- KBaGdMo3O12 in C2, #5: r2SCAN+U bulk modulus B 60 GPa
- Ga4Sb2O9 in Pbam, #55: r²SCAN ρ_calc 5.77 g/cm^3, formation energy with respect to competing phases -2 meV atom⁻¹, cohesive energy per atom 4.66 eV/atom
- SrMnPF in P4/nmm, (114) surface: r²SCAN ionization energy 3.42 eV
- zinc-blende CdSe in F-43m: r²SCAN E_f -0.77 eV/atom; vs lab value: CdSe (P63mc): formation enthalpy -136.4 kJ/mol
- Ba2TeO5 in Pnma, #62: r2SCAN+rVV10 E_f -2.40 eV/atom
- CsHg3Bi in Cmcm: r2SCAN+rVV10 E_f -0.25 eV/atom
- rock salt TaC in Fm-3m, #225: the Boltzmann equation for a metal (on r2SCAN's electron-phonon coupling, with PBEsol's spin-orbit correction) electron MFP at room temperature (r²SCAN, incl. SOC correction if any) 3.6 nm, resistivity due to phonon scattering at room temperature, calculated with the r2SCAN functional and any correction for spin-orbit interaction 19.99 micro-ohm cm, r2SCAN resistivity of a square wire of width 8 nm at room temperature, including any spin-orbit correction 24.6 micro-ohm cm, Drude relaxation time at room temperature 3.47 fs, resistivity anisotropy ρ_max/ρ_min (r2SCAN, with any spin-orbit correction) 1.00, phonon-limited resistivity at room temperature along the most conductive direction (r2SCAN, with any spin-orbit correction) 19.99 micro-ohm cm
- NdPa2O6 in P-3m1, #164: HSE06 (remark: 4f moments left out; the magnetic order is undecided) maximum local magnetic moment 0.71 μ_B, J_s 0.09 T
- Gd3ScO6 in Cmc2_1, #36: r²SCAN ρ_calc 7.23 g/cm^3, formation energy with respect to competing phases 58 meV atom⁻¹, cohesive energy per atom 7.02 eV/atom
- CuMg2GaSe4 in I-4, #82: r²SCAN E_f -1.00 eV/atom
- In4Se3 in Pnnm, temperature: 600, bands: hse06, carriers: electrons, doping: 19: strained cells' stresses (r2SCAN+rVV10) longitudinal elastic stiffness given to AMSET 58 GPa
- AuGaO2 in P6_3/mmc, #194: r²SCAN bulk modulus B 179 GPa
- AgScSe2 in P3m1, #156, temperature: 300, bands: hse06, carriers: electrons, doping: 19: AMSET without the carriers' screening of phonons (r2SCAN's bands fitted to HSE06's, with spin-orbit coupling) Seebeck coefficient calculated with AMSET at room temperature and an electron concentration of 10¹⁹ cm⁻³ -387 μV/K, AMSET-calculated power factor (PF) at room temperature, maximised over electron concentration 9.6 μW/(cm K²), AMSET power factor at room temperature and optimal electron doping along the most favourable axis 11.6 μW/(cm K²), n-type power factor anisotropy at room temperature (AMSET, best-axis peak over worst-axis value at the same doping) 2.2, peak dimensionless figure of merit for electron carriers at room temperature with an assumed phonon thermal conductivity κ_ph 0.23
- monoclinic NbTe2 in C2/m, #12: vdW-DF3-opt2 E_f -0.46 eV/atom
- PbSnSe2 in R-3m: r²SCAN G-modulus 31 GPa, Young modulus 77 GPa
- HgCd2Te3 in Cmc2_1, #36: r2SCAN+rVV10 atomic volume 34.7 Å^3/atom